DFT results

(100) CaRhSb2 surface in P4/nmm, tetragonal, d_slab = 4.3 Å; HSE06; work function 4.53 eV
(010) IrCo5 surface in Cm, monoclinic, d_slab = 7.6 Å; r2SCAN; work function 4.57 eV
(110) YAg2Al2 surface in P4/nmm, tetragonal, d_slab = 4.2 Å; PBEsol; work function 4.22 eV
(010) Zr4Co surface in Ibam, orthorhombic, d_slab = 6.3 Å; LDA; work function 2.98 eV
Mg4In3Ga2, (110)-oriented slab, ~8 Å thick, indexed on the ordered crystal's axes, outermost In replaced by Hg; r2SCAN; work function 3.78 eV
(11-20) CoPt2O6 surface in P-31m, trigonal, d_slab = 10.2 Å; r2SCAN; work function 6.50 eV
(110) MgRuCoSi surface in F-43m, cubic, d_slab = 10.3 Å; r2SCAN; work function 4.23 eV
(100) ZrBi surface in P4/nmm, tetragonal, d_slab = 11.9 Å; LDA; work function 4.23 eV
CoGa2 in Cmcm, (001) surface, 17.2 Å film; r2SCAN; work function 4.28 eV
(11-20) RuRhCoAl3 surface in P3m1, trigonal, d_slab = 4.1 Å; PBEsol; work function 4.77 eV
(110) Ba3Ga2Si4 surface in C2/m, monoclinic, d_slab = 7.9 Å; PBEsol; work function 3.29 eV
(100) TaRuRhGa surface in I-4m2, tetragonal, d_slab = 4.1 Å; AM05; work function 4.28 eV
MoIr2 in Cmcm, (010) surface, 14.3 Å film; MS-B86bl; work function 5.44 eV
NbW2Mo8 in C2/m, (001) surface, 11.9 Å film; PBEsol; work function 4.05 eV
(10-10) CaVGe3 surface in P6_3/mmc, hexagonal, d_slab = 21.3 Å; r2SCAN; work function 4.13 eV
Ta3W2Mo, (100) film, about 8 Å thick (on the ordered crystal's own axes), with Ru for the outermost W; PBEsol; work function 4.11 eV